Simulation summary

crystal, symmetry, functional, remark, Pockels tensor component r63 (electronic part) [pm/V], Pockels tensor component r41 (electronic part) [pm/V], Pockels tensor component r11 (electronic part) [pm/V], Pockels tensor component r21 (electronic part) [pm/V], Pockels tensor component r31 (electronic part) [pm/V], Pockels tensor component r33 (electronic part) [pm/V]
ZrTi2O6, #1, r2SCAN, signs depend on the cell's orientation, 0.14, 0.14, 0.01, -0.03, 0.00, -0.04